DFT results

Within r²SCAN+rVV10, the reaction NH3 → NH2* + H* (dissociative adsorption) on bare rutile TiO2(110) (1.15 nm² cell) (remark: sensitive to the slab's thickness) is found to have a H-O bond length of the newly formed bond in the product of 0.99 Å and a N-Ti bond length of the newly formed bond in the product of 1.92 Å.